Computed values

Within a model fitted to full electron-phonon transport (PBEsol, on bands fitted to HSE06's), TmZr2Pt2AgSn3 (P3m1) (carriers: holes) is found to have a p-type PF_max of 22 μW/(cm K²).